Formula	Space group	System	Theory	Remark	Result
quartz (silicon(IV) oxide)	P3_221	(B_{Si} + Na_{i}) complex, charge +1, C1 symmetry, local vibrational mode: the 3rd highest of 4, in a phonon gap	r2SCAN meta-GGA	its lab check passed, but had no case like this	harmonic wavenumber 918 cm^-1; harmonic vibrational frequency with the defect's ¹¹B replaced by ¹⁰B 922 cm^-1
chlorinated α-Al2O3(0001), with 5.1 terminal Cl and 5.1 bridging OH per nm²	-	band of the bend of OH bonded to three Al (the lower in wavenumber of 2 such; 7 modes per cell), 1.4 nm² surface cell	DFT (PBEsol)	such values missed their lab check in r2SCAN+rVV10; less sure, as it couples to atoms that were held	ω_harm (intensity-weighted mean) 671 cm^-1
otherwise pristine 2×1-reconstructed silicon (001) surface	-	band of the Si-Si stretch of Si bonded to two Si (mixed with the motion of the slab's own bonds; one mode per cell) at the reacting site after the step SiH2* → Si* + H2(g) (bridging the two atoms of one dimer (Si and Si)), 2.4 nm² surface cell	r²SCAN+rVV10	the product may have lower forms	harmonic wavenumber 491 cm^-1
monoclinic hafnium dioxide	P2_1/c	(Ba_{Hf} + C_{O}) complex, charge +2, at a 3-fold site of O, C1 symmetry, local vibrational mode: the 2nd highest of 3, mainly a stretch of O-C	HSE06 at r²SCAN's lattice	its lab check passed, but had no case like this; the structure may be metastable in r2SCAN	harmonic wavenumber 1245 cm^-1
β-Si3N4(0001) with NH2 and NH coverages of 6.0 and 6.0 nm⁻²	-	band of the rock of CH3 bonded to Si (mixed with the antisymmetric Si-C stretch of CH3 bonded to Si; skeletal bend at Si bonded to two C and two N; the 2nd highest in wavenumber of 4 such; one mode per cell) at the reacting site after the step N-H* + SiMe3(NMe2) → N-SiMe2(NMe2)* + CH4, 1.5 nm² surface cell	rev-vdW-DF2	such values missed their lab check in r2SCAN+rVV10; the product may have lower forms	harmonic wavenumber 766 cm^-1
otherwise H-covered 4H-SiC(000-1) with bilayer steps	-	band of the C-H stretch of CH bonded to three Si (one mode per cell) at the reacting site after the step SiH4(g) → SiH3* + H* (at an atom of a step's edge and the lower terrace's nearest (bare Si and bare C); with very narrow terraces), 2.6 nm² cell	r²SCAN+rVV10	the product may have lower forms	harmonic wavenumber 3019 cm^-1; anharmonic frequency (Morse estimate) 2889 cm^-1; harmonic band position after H → D exchange 2214 cm^-1
hafnium zirconate	Pc	(C_{O} + C_{O}) complex, polar orthorhombic phase, Hf and Zr in alternate (001) planes, charge -2, at a 4-fold site of O and a 3-fold site of O, C1 symmetry, local vibrational mode: the highest of 2, mainly a stretch of C-C	HSE06 at r²SCAN's lattice	its lab check passed, but had no case like this	harmonic wavenumber 1026 cm^-1
OH/H-terminated Ge(100)-(2×1) (one of each per dimer, all OH on the same side of the dimer row)	-	band of the umbrella of CH3 bonded to N (6 modes per cell) at the reacting site after the step O-H* + Hf(NMe2)4 → O-Hf(NMe2)3* + HNMe2, 1.3 nm² surface cell	rev-vdW-DF2	the product may have lower forms	ω_harm (intensity-weighted mean) 1404 cm^-1